Relaxed structures from a DFT study of cyclo[C(CH3)(SiH2)CHCHCHCH] adsorbed on Si-terminated HfSi(210) (axes b < c < a)

They can include metastable forms and reference structures, such as a clean host or a free molecule. Learned potentials proposed many of the starting structures, and made any amorphous part.

A slab (C6H9Hf24Si25), relaxed in rev-vdW-DF2 with the first 20 atoms held:
64
Lattice="11.48 0 0 -4.7718 9.3161 0 0 0 25" pbc="T T F"
Si 0.788 1.233 6
Si 4.815 4.577 6
Si -1.598 5.891 6
Si 2.429 9.235 6
Hf 9.566 1.217 6.156
Hf 3.223 2.393 6.156
Hf 7.18 5.875 6.156
Hf 0.837 7.051 6.156
Hf 6.514 2.595 6.669
Hf 0.172 3.771 6.669
Hf 4.129 7.253 6.669
Hf -2.214 8.428 6.669
Si 4.923 0.411 6.825
Si 8.95 3.754 6.825
Si 2.537 5.069 6.825
Si 6.564 8.412 6.825
Si 2.329 3.303 8.543
Si 7.395 4.618 8.543
Si -0.057 7.961 8.543
Si 5.009 9.276 8.543
Hf 4.689 4.625 8.739
Hf 0.74 1.112 8.75
Hf -1.653 5.766 8.756
Hf 2.304 9.276 8.755
Hf 4.029 1.334 9.244
Hf 1.639 6.008 9.232
Hf 6.79 7.15 9.223
Hf 9.192 2.498 9.253
Si -2.314 8.419 9.342
Si 6.454 2.522 9.377
Si 0.079 3.783 9.387
Si 4.061 7.186 9.351
Si -0.102 2.038 11.245
Hf 2.233 3.342 11.197
Si 4.901 3.32 11.248
Hf 7.357 4.526 11.204
Hf -0.143 8.027 11.182
Hf 4.996 9.166 11.174
Si -2.539 6.759 11.269
Si 2.563 7.996 11.363
Hf 1.6 0.078 11.617
Hf 4.355 5.908 11.629
Hf 6.738 1.275 11.7
Hf -0.856 4.709 11.826
Si 9.124 2.43 12.041
Si 1.609 5.871 12.02
Si 6.656 7.211 12.033
Si 3.971 1.221 12.079
Si 6.916 3.369 13.63
H 6.756 1.784 13.729
C 9.796 3.025 13.977
C -0.528 3.938 14.116
C -2.449 5.211 14.204
C -1.054 5.255 14.275
H -3.094 6.083 14.308
H 9.962 2.01 14.361
H 0.481 3.622 14.37
H -0.457 6.158 14.405
C 8.574 3.789 14.529
H 5.79 3.727 14.564
C 8.462 3.616 16.059
H 8.215 2.573 16.312
H 7.668 4.258 16.468
H 9.41 3.882 16.555

A slab (C6H9Hf24Si25), relaxed in rev-vdW-DF2 with the first 20 atoms held:
64
Lattice="11.48 0 0 -4.7718 9.3161 0 0 0 25" pbc="T T F"
Si 0.788 1.233 6
Si 4.815 4.577 6
Si -1.598 5.891 6
Si 2.429 9.235 6
Hf 9.566 1.217 6.156
Hf 3.223 2.393 6.156
Hf 7.18 5.875 6.156
Hf 0.837 7.051 6.156
Hf 6.514 2.595 6.669
Hf 0.172 3.771 6.669
Hf 4.129 7.253 6.669
Hf -2.214 8.428 6.669
Si 4.923 0.411 6.825
Si 8.95 3.754 6.825
Si 2.537 5.069 6.825
Si 6.564 8.412 6.825
Si 2.329 3.303 8.543
Si 7.395 4.618 8.543
Si -0.057 7.961 8.543
Si 5.009 9.276 8.543
Hf 0.74 1.107 8.762
Hf 4.69 4.609 8.759
Hf -1.649 5.76 8.768
Hf 2.301 9.27 8.76
Hf 4.027 1.335 9.246
Hf 9.178 2.495 9.203
Hf 1.641 5.997 9.246
Hf 6.795 7.142 9.243
Si 4.066 7.182 9.349
Si -2.307 8.412 9.345
Si 6.447 2.515 9.391
Si 0.08 3.766 9.367
Hf 2.255 3.341 11.185
Hf 7.351 4.536 11.208
Hf -0.148 7.992 11.184
Hf 5.01 9.144 11.182
Si -0.083 2.063 11.328
Si 4.945 3.312 11.34
Si -2.53 6.735 11.329
Si 2.565 7.983 11.336
Hf 1.599 0.067 11.629
Hf 4.355 5.901 11.622
Hf 6.72 1.235 11.75
Hf -0.798 4.739 11.707
Si 9.09 2.402 11.844
Si 3.97 1.192 12.074
Si 1.618 5.856 12.074
Si 6.657 7.209 12.052
H 7.377 4.749 13.307
Si 8.655 3.863 13.528
H -1.573 4.761 13.873
H 1.822 9.224 14.193
C 7.271 0.731 14.443
H 5.921 2.483 14.422
C 6.92 2.061 14.543
C 8.644 0.572 14.892
H 4.421 8.946 14.88
C 8.091 2.838 15.077
C 9.122 1.78 15.297
H 10.125 1.988 15.669
H 7.023 4.522 15.979
C 7.778 3.771 16.256
H 8.682 4.302 16.588
H 7.39 3.189 17.106

A slab (C6H9Hf24Si25), relaxed in rev-vdW-DF2 with the first 20 atoms held:
64
Lattice="11.48 0 0 -4.7718 9.3161 0 0 0 25" pbc="T T F"
Si 0.788 1.233 6
Si 4.815 4.577 6
Si -1.598 5.891 6
Si 2.429 9.235 6
Hf 9.566 1.217 6.156
Hf 3.223 2.393 6.156
Hf 7.18 5.875 6.156
Hf 0.837 7.051 6.156
Hf 6.514 2.595 6.669
Hf 0.172 3.771 6.669
Hf 4.129 7.253 6.669
Hf -2.214 8.428 6.669
Si 4.923 0.411 6.825
Si 8.95 3.754 6.825
Si 2.537 5.069 6.825
Si 6.564 8.412 6.825
Si 2.329 3.303 8.543
Si 7.395 4.618 8.543
Si -0.057 7.961 8.543
Si 5.009 9.276 8.543
Hf 2.304 9.287 8.738
Hf 0.736 1.111 8.757
Hf 4.689 4.613 8.759
Hf -1.646 5.769 8.751
Hf 4.031 1.342 9.236
Hf 9.177 2.492 9.24
Hf 1.642 5.995 9.225
Hf 6.796 7.131 9.236
Si 0.073 3.76 9.345
Si -2.315 8.42 9.343
Si 6.457 2.526 9.407
Si 4.071 7.185 9.378
Hf 2.233 3.358 11.176
Hf 7.378 4.55 11.188
Hf -0.161 8.01 11.17
Si 2.518 7.98 11.217
Hf 4.97 9.182 11.236
Si -2.512 6.738 11.33
Si -0.149 2.085 11.358
Si 4.949 3.339 11.355
Hf 1.58 0.088 11.62
Hf -0.791 4.751 11.615
Hf 4.349 5.946 11.728
Hf 6.76 1.227 11.794
Si 3.95 1.216 12.027
Si 9.055 2.589 12.024
Si 1.587 5.882 12.047
Si 6.712 7.185 12.008
H 4.122 6.616 13.65
Si 4.568 8.17 13.721
H 5.861 1.9 14.084
H 1.074 8.545 14.097
C 6.702 1.255 14.381
C 1.909 9.183 14.382
H 5.648 7.941 14.75
C 7.873 1.699 15.108
C 3.112 8.684 15.067
H 8.162 2.739 15.247
H 2.457 6.649 15.484
C 8.544 0.598 15.561
C 2.926 7.493 16.009
H 9.477 0.599 16.124
H 3.891 7.152 16.41
H 2.284 7.777 16.858

A slab (C6H9Hf24Si25), relaxed in rev-vdW-DF2 with the first 20 atoms held:
64
Lattice="11.48 0 0 -4.7718 9.3161 0 0 0 25" pbc="T T F"
Si 0.788 1.233 6
Si 4.815 4.577 6
Si -1.598 5.891 6
Si 2.429 9.235 6
Hf 9.566 1.217 6.156
Hf 3.223 2.393 6.156
Hf 7.18 5.875 6.156
Hf 0.837 7.051 6.156
Hf 6.514 2.595 6.669
Hf 0.172 3.771 6.669
Hf 4.129 7.253 6.669
Hf -2.214 8.428 6.669
Si 4.923 0.411 6.825
Si 8.95 3.754 6.825
Si 2.537 5.069 6.825
Si 6.564 8.412 6.825
Si 2.329 3.303 8.543
Si 7.395 4.618 8.543
Si -0.057 7.961 8.543
Si 5.009 9.276 8.543
Hf 0.734 1.112 8.749
Hf 4.684 4.614 8.747
Hf 2.301 9.282 8.744
Hf -1.653 5.774 8.76
Hf 4.027 1.339 9.241
Hf 9.175 2.471 9.246
Hf 1.641 5.993 9.235
Hf 6.789 7.146 9.247
Si 4.062 7.188 9.339
Si -2.319 8.427 9.345
Si 6.453 2.526 9.398
Si 0.069 3.774 9.367
Hf 2.267 3.35 11.183
Hf 7.359 4.571 11.201
Si 2.532 7.937 11.24
Hf -0.158 8.007 11.175
Hf 4.935 9.177 11.223
Si -0.101 2.094 11.273
Si -2.553 6.793 11.3
Si 4.958 3.323 11.361
Hf 1.584 0.1 11.624
Hf 4.361 5.904 11.608
Hf 6.784 1.227 11.749
Hf -0.787 4.839 11.681
Si 9.114 2.655 11.925
Si 3.979 1.206 12.057
Si 1.636 5.861 12.08
Si 6.631 7.248 12.05
C 8.585 0.64 13.537
C 9.291 1.983 13.738
Si 8.487 4.642 13.702
H -1.378 4.795 13.692
H 4.323 8.992 13.73
C 7.262 0.845 14.091
H 10.336 1.929 14.075
H 6.497 0.063 14.16
C 7.06 2.172 14.44
C 8.384 2.901 14.584
H 8.237 5.726 14.722
H 6.116 2.557 14.83
C 8.784 2.956 16.07
H -1.706 3.423 16.185
H 8.825 1.943 16.505
H 8.064 3.55 16.655

A slab (C6H9Hf24Si25), relaxed in rev-vdW-DF2 with the first 20 atoms held:
64
Lattice="11.48 0 0 -4.7718 9.3161 0 0 0 25" pbc="T T F"
Si 0.788 1.233 6
Si 4.815 4.577 6
Si -1.598 5.891 6
Si 2.429 9.235 6
Hf 9.566 1.217 6.156
Hf 3.223 2.393 6.156
Hf 7.18 5.875 6.156
Hf 0.837 7.051 6.156
Hf 6.514 2.595 6.669
Hf 0.172 3.771 6.669
Hf 4.129 7.253 6.669
Hf -2.214 8.428 6.669
Si 4.923 0.411 6.825
Si 8.95 3.754 6.825
Si 2.537 5.069 6.825
Si 6.564 8.412 6.825
Si 2.329 3.303 8.543
Si 7.395 4.618 8.543
Si -0.057 7.961 8.543
Si 5.009 9.276 8.543
Hf 0.726 1.115 8.749
Hf -1.645 5.762 8.745
Hf 2.291 9.265 8.75
Hf 4.682 4.624 8.75
Hf 4.032 1.356 9.215
Hf 9.188 2.479 9.237
Si 6.454 2.523 9.334
Hf 1.632 5.994 9.253
Hf 6.8 7.168 9.274
Si 0.084 3.747 9.37
Si 4.052 7.19 9.352
Si -2.31 8.461 9.375
Si -2.533 6.738 11.108
Hf 2.234 3.342 11.182
Hf 7.372 4.521 11.212
Hf -0.188 7.993 11.227
Hf 4.915 9.194 11.165
Si 4.95 3.346 11.321
Si -0.135 2.036 11.35
Si 2.515 7.982 11.369
Hf 6.729 1.257 11.603
Hf 4.277 5.891 11.612
Hf -0.835 4.737 11.681
Hf -3.17 9.292 11.889
Si 4.019 1.255 11.966
Si 9.043 2.489 12.035
Si 1.573 5.84 12.071
Si 6.553 7.172 12.083
Si 8.649 5.492 13.522
H -1.286 5.149 13.67
C 7.233 7.968 13.928
C -1.948 8.32 13.946
H -0.873 8.168 14.107
C 0.803 0.112 14.158
C 2.197 0.246 14.273
C -2.95 7.231 14.345
H 0.054 0.847 14.443
H 6.313 7.639 14.434
H 2.707 1.176 14.52
H 8.066 4.556 14.55
C -2.901 7.023 15.877
H 7.781 6.343 16.215
H -1.936 6.588 16.184
H -3.022 7.988 16.395
